At the r2SCAN level, Tl2CdCl2F2 (I4/mmm) shows a volume of 23 Å³ per atom.
According to r²SCAN+rVV10, monoclinic La6Ge2Sb3Te (#12) has a volume of 33 Å³ per atom.
According to r²SCAN+rVV10, monoclinic CsSbSiS4 (#11) has a volume of 28 Å³ per atom.
According to r²SCAN+rVV10, Cs3Mg2PuCl9 (P-3m1) has a volume of 28 Å³ per atom.
At the r2SCAN level, cubic Sr3Rh4Si4 (#217) shows a volume of 20 Å³ per atom.
According to r2SCAN, Chevrel-phase NdMo6S8 has a volume of 19 Å³ per atom.
According to r²SCAN+rVV10, K2LiSrBr5 (Cmc21) has a volume of 31 Å³ per atom.
At the r2SCAN level, MnIr4Ga3 (I4/mmm) shows a volume of 14 Å³ per atom.